A Zn atom (bonded to 3 O; 3.83 Å from the defect) at an O vacancy (charge 0; the missing O was bonded to 3 In; nearest metals In at 1.6 Å, In at 2.0 Å, In at 2.1 Å, Zn at 3.6 Å and Zn at 3.6 Å) in a-InZnO (In:Zn = 2:1) was studied in HSE06 on r2SCAN geometries (remark: such values missed their lab check; a learned potential made the glass), where its ⁶⁷Zn quadrupole coupling constant (C_Q) equals 47.6 MHz.
Within LAK on r2SCAN geometries, a Zn atom (neighbours O at 1.94, 1.97 and 1.97 Å; H at 1.69 Å; nearest metal Zn at 2.90 Å; 1.69 Å from the defect) at two interstitial H from a split H2 (charge 0; as one H on metal and a hydroxyl; the metals nearest to either H are Zn at 1.7 Å, Zn at 1.7 Å, Zn at 2.3 Å, Zn at 2.4 Å and Zn at 2.6 Å) in a-InZnO (In:Zn = 1:5) (remark: such values missed their lab check; a learned potential made the glass) is found to have a ⁶⁷Zn quadrupole coupling constant (C_Q) of -11.5 MHz and an asymmetry η<sub>Q</sub> of the quadrupole coupling tensor of 0.70.
Within LAK on r2SCAN geometries, a Zn atom (bonded to 4 O; 3.38 Å from the defect) at an O vacancy holding one H (charge +1; as H on metal; the missing O was bonded to 1 In and 2 Ga; nearest metals Ga at 1.7 Å, Ga at 2.2 Å, In at 2.3 Å, In at 3.0 Å and Zn at 3.4 Å) in In-Ga-Zn oxide (amorphous, 2:1:1 metal atomic ratio) (remark: such values missed their lab check; a learned potential made the glass) is found to have a ⁶⁷Zn quadrupole coupling constant (C_Q) of 23.0 MHz.
Within HSE06 on r2SCAN geometries, a Zn atom (neighbours O at 1.94, 1.98 and 2.01 Å; H at 1.71 Å; nearest metal Zn at 3.01 Å; 1.71 Å from the defect) at an O vacancy holding two H (charge +2; as one H on metal and a hydroxyl; the missing O was bonded to 4 Zn; nearest metals Zn at 1.9 Å, Zn at 1.9 Å, Zn at 2.0 Å, Zn at 2.0 Å and Ga at 3.6 Å) in In-Ga-Zn oxide (amorphous, 5:1:6 metal atomic ratio) (remark: such values missed their lab check; a learned potential made the glass) is found to have a ⁶⁷Zn quadrupole coupling constant (C_Q) of -13.1 MHz and an asymmetry η<sub>Q</sub> of the quadrupole coupling tensor of 0.14.
Within HSE06 on r2SCAN geometries, a Zn atom (with a share of the trapped electrons; neighbours O at 1.93 and 2.16 Å; nearest metal Zn at 2.41 Å; 1.53 Å from the defect) at an O vacancy with one H 2.2 Å away (charge -1; as H on metal; the missing O was bonded to 1 Ga and 3 Zn; the metals nearest to the vacant site are Zn at 1.5 Å, Zn at 1.9 Å, Zn at 2.1 Å, Ga at 2.3 Å and Ga at 3.4 Å) in a-GaZnO (Ga:Zn = 1:1) (remark: such values missed their lab check; a learned potential made the glass; the structure isn't a minimum in HSE06; metals trap two of the electrons) is found to have a ⁶⁷Zn quadrupole coupling constant (C_Q) of -38.6 MHz and an asymmetry η<sub>Q</sub> of the quadrupole coupling tensor of 0.68.
Within LAK on r2SCAN geometries, a Zn atom (bonded to 4 O; 3.24 Å from the defect) at an O vacancy (charge +2; the missing O was bonded to 1 Ga and 2 Zn; nearest metals Ga at 2.4 Å, Zn at 2.7 Å, Zn at 2.7 Å, Zn at 2.7 Å and Zn at 2.8 Å) in a-GaZnO (Ga:Zn = 1:5) (remark: such values missed their lab check; a learned potential made the glass) is found to have a ⁶⁷Zn quadrupole coupling constant (C_Q) of -9.7 MHz.
A Zn atom (bonded to 4 O; 3.54 Å from the defect) at interstitial H (charge -1; as H on metal; nearest metals Zn at 1.6 Å, In at 1.9 Å, Zn at 2.4 Å, Zn at 3.1 Å and Zn at 3.4 Å) in a-InZnO (In:Zn = 1:3) was studied in r2SCAN (remark: such values missed their lab check; a learned potential made the glass; usually not the lowest form at this charge), where its ⁶⁷Zn quadrupole coupling constant (C_Q) equals 27.5 MHz and its asymmetry η<sub>Q</sub> of the quadrupole coupling tensor equals 0.77.
Within r2SCAN, a Zn atom (bonded to 5 O; 3.90 Å from the defect) at an O vacancy (charge +2; the missing O was bonded to 3 Ga; nearest metals Ga at 2.6 Å, Ga at 2.7 Å, Ga at 2.8 Å, Ga at 3.0 Å and Ga at 3.4 Å) in a-GaZnO (Ga:Zn = 5:1) (remark: such values missed their lab check; a learned potential made the glass) is found to have a ⁶⁷Zn quadrupole coupling constant (C_Q) of -20.1 MHz and an asymmetry η<sub>Q</sub> of the quadrupole coupling tensor of 0.51.